1. N2O(ads) → N2(ads) + O(ads) on Ru(0001) at a CH2CHCHCH2 precoverage of 2.0 nm⁻², surface cell area 1.02 nm²: rev-vdW-DF2 N-O distance in the transition state (breaking bond) 1.70 Å, magnitude of the transition state's imaginary frequency (rigid slab) 438 cm-1, net Bader charge on the adsorbate in the transition state -1.31 e, zero-point correction to the forward barrier -0.03 eV